- single H atom trapped in an O vacancy in low-density amorphous InGaZnO$_4$ (5.53 g cm⁻³), charge -1, with H bonded to Ga at 1.58 Å, and 2.76 Å from the nearest O: r2SCAN (remark: a learned potential made the glass; this method's wavenumbers just missed their lab check) highest harmonic vibrational frequency of H 1796 cm⁻¹, Bader atomic charge of H -0.43 e
- N_O in amorphous In-Zn oxide (In:Zn = 5:1), at an O site originally bonded to Zn at 1.90 Å, In at 2.09 Å, In at 2.22 Å: r2SCAN (remark: a learned potential made the glass; not checked against measurements, and a related check on crystals missed; one site in one model; in a larger cell the conduction band may take its electrons) (+/−) thermodynamic transition level above the valence band edge 1.48 eV